Calculated properties

Σ5 (430)/(100)[001] asymmetric tilt grain boundary in rock-salt MgO; r²SCAN (remark: not checked against measurements); work of separation per unit area 1.13 J m-2
Σ3 (111)[1-10] symmetric tilt grain boundary in bcc Fe; RPBE (remark: not checked against measurements; a lower structure may exist); work of separation per unit area 3.35 J m-2